## tetragonal ordered Cs0.5Li0.5N3 (I-42d), gap: G0W0
G0W0@r2SCAN results
calculated least direct gap by G0W0, before the exciton: 8.27 eV

## monoclinic Li3PO2S2 (P2_1/c), gap: G0W0
G0W0@r2SCAN results
calculated least direct gap by G0W0, before the exciton: 6.33 eV

## tetragonal ordered Cs0.5Rb0.5N3 (P4/mcc), gap: G0W0
G0W0@r2SCAN results
calculated least direct gap by G0W0, before the exciton: 7.41 eV

## orthorhombic GaSnO(BO3) (Pmn2_1), gap: G0W0
G0W0@r2SCAN results
calculated least direct gap by G0W0, before the exciton: 4.91 eV

## monoclinic potassium disilicate (Cc), gap: G0W0
G0W0@r2SCAN results
calculated least direct gap by G0W0, before the exciton: 7.97 eV

## orthorhombic calcium silicon nitride (Pca2_1), gap: G0W0
G0W0@r2SCAN results
calculated least direct gap by G0W0, before the exciton: 6.04 eV

## VSbO4 (Cc), gap: G0W0
G0W0@r2SCAN results
calculated least direct gap by G0W0, before the exciton: 3.11 eV

## monoclinic tin tungstate (Cc), gap: G0W0
G0W0@r2SCAN results
calculated least direct gap by G0W0, before the exciton: 2.33 eV

## rhombohedral Mg2ScTaO6 (R3), gap: G0W0
G0W0@r2SCAN results
calculated least direct gap by G0W0, before the exciton: 7.12 eV